Simulation summary

DD-RSH-CAM predicts that MgP2 in P41212 has a calculated excess of the smallest direct bandgap over the fundamental bandgap at the DD-RSH-CAM level of 0.08 eV.
DD-RSH-CAM with spin-orbit coupling gives YCuTe₂ in P3m1, #156 a calculated excess of the smallest direct bandgap over the fundamental bandgap at the DD-RSH-CAM level of 1.02 eV.
DD-RSH-CAM with spin-orbit coupling predicts that Ca₂CdAs₂ in Cmc2₁, #36 has a calculated excess of the smallest direct bandgap over the fundamental bandgap at the DD-RSH-CAM level of 0.00 eV.
DD-RSH-CAM with spin-orbit coupling gives TlScSe₂ in R-3m, #166 a calculated excess of the smallest direct bandgap over the fundamental bandgap at the DD-RSH-CAM level of 1.23 eV.
DD-RSH-CAM gives LiDyO2 in P21/c (remark: 4f levels left out) a calculated excess of the smallest direct bandgap over the fundamental bandgap at the DD-RSH-CAM level of 0.00 eV.
DD-RSH-CAM with spin-orbit coupling gives YSiTe₃ in P2₁/c, #14 a calculated excess of the smallest direct bandgap over the fundamental bandgap at the DD-RSH-CAM level of 0.12 eV.
DD-RSH-CAM with spin-orbit coupling gives Sr₃Cd₂P₂Se₂ in R-3m, #166 a calculated excess of the smallest direct bandgap over the fundamental bandgap at the DD-RSH-CAM level of 0.02 eV.
DD-RSH-CAM with spin-orbit coupling predicts that Ba₃MgCdAs₂Se₂ in R3m, #160 has a calculated excess of the smallest direct bandgap over the fundamental bandgap at the DD-RSH-CAM level of 0.06 eV.